{"compound": "amorphous Ga-Zn oxide (Ga:Zn = 1:5)", "system": "O atom (neighbours Ga at 1.84 Å (which has 4 O), Zn at 1.87 Å (3 O), Zn at 1.94 Å (4 O); 2.41 Å from the defect) at an O vacancy (charge +2; the missing O was bonded to 1 Ga and 3 Zn; nearest metals Zn at 2.1 Å, Zn at 2.2 Å, Zn at 2.3 Å, Ga at 2.4 Å and Zn at 3.5 Å)", "method": "HSE06 on r2SCAN geometries", "remark": "such values missed their lab check; a learned potential made the glass; includes a lasting rearrangement of the glass", "¹⁷O quadrupolar coupling constant C_Q [MHz]": 5.15, "EFG asymmetry parameter η": 0.28}
{"compound": "the gas-phase dissociative electron attachment e⁻ + SeH(OMe) → Se(OMe) + H⁻", "method": "PBE0-D3(BJ)//ωB97X-D3(BJ)", "remark": "not checked against measurements", "thermochemical reaction threshold ΔE(0 K) [eV]": 2.29}
{"compound": "2H-AlN", "system": "N-on-Al antisite defect (N_Al), charge -1, spin 1/2, about Cs symmetry", "method": "PBEsol on HSE06 geometries", "total net spin on aluminum atoms [electrons]": 0.10, "total net spin on nitrogen atoms [electrons]": 0.90}
{"compound": "zinc-blende GeSi", "system": "Ru atom occupying a Ge lattice site (Ru_Ge), ordered model, neutral, 1e20 defects/cm³", "method": "PBEsol (partly with r2SCAN force constants) + T-matrix and Boltzmann transport", "remark": "the same calculation in r2SCAN missed its lab check; from a small supercell, whose images affect the defect strongly; the real, disordered material conducts heat much less well", "lattice thermal conductivity (T = 300 K, boundary mean free path Λ_b = 20 nm) [W/(m·K)]": 7.77, "lattice thermal conductivity (T = 300 K, boundary mean free path Λ_b = 100 nm) [W/(m·K)]": 17.1, "lattice thermal conductivity (T = 300 K, boundary mean free path Λ_b = 1000 nm) [W/(m·K)]": 36.0}
{"compound": "an isolated pair of neutral Ne and Bi atoms", "system": "lowest electronic state found", "method": "scalar-relativistic r2SCAN", "highest occupied molecular orbital energy at a separation of 3.25 Å [eV]": -5.45, "highest occupied molecular orbital energy at a separation of 3.5 Å [eV]": -5.51}
{"compound": "[As(C4H4O6)(OH)] species in an aqueous medium", "system": "trigonal pyramidal, singlet, ligand bound by 1 alcohol O and 1 carboxyl O, protonated at alcohol O and carboxyl O; ligand, in any protonation state: L-tartrate", "method": "B3LYP-D4/C-PCM with no outer waters", "highest ν_harm [cm⁻¹]": 3782}
{"compound": "Ag4/Ru(0001)", "system": "unreacted with the surface", "method": "RPBE", "remark": "the same calculation in r2SCAN+rVV10 missed its lab check", "energy of the heaped or upright form less the flat-lying form [eV]": 0.59}
{"compound": "H-covered 4H-SiC(0001)", "system": "reaction NH2(g) + H* → NH3(g) (abstraction by a radical) at a surface Si atom, 0.98 nm² cell", "method": "HSE06-D3(BJ)//r2SCAN+rVV10", "remark": "its k-points omit Γ, so the gap may be too wide", "E_LUMO of the reacted slab vs. vacuum (any gas-phase product removed) [eV]": -3.38}